According to PET-OMat-S (machine-learned potential), Mg2Al5In in C222 has a Voigt–Reuss–Hill shear modulus of 23.02 GPa, a VRH-averaged elastic modulus E of 60.85 GPa, a frequency of the highest optical mode at Γ in the computed cell of 291.6 cm^-1, a VRH Poisson's ratio of 0.322, a speed of sound (longitudinal, polycrystalline) of 5.196 km s⁻¹ and a transverse elastic wave velocity in the polycrystal of 2.664 km s⁻¹.